DFT results

| crystal | space group | system | method | calculated band gap [eV] |
|---|---|---|---|---|
| Sn3S3Se2Te | P3m1 | - | HSEsol+SOC | 0.00 |
| pseudobrookite-type Al2TiO5 | - | ε_biax = +1.5% in the (100) plane, all other strains zero | DD-r2SCANH | 5.91 |